DFT results

bismuth niobium oxide BiNbO₄ (space group P2/c, No. 13) by LMBJ => harmonic mean of the directional hole effective masses 0.914 m₀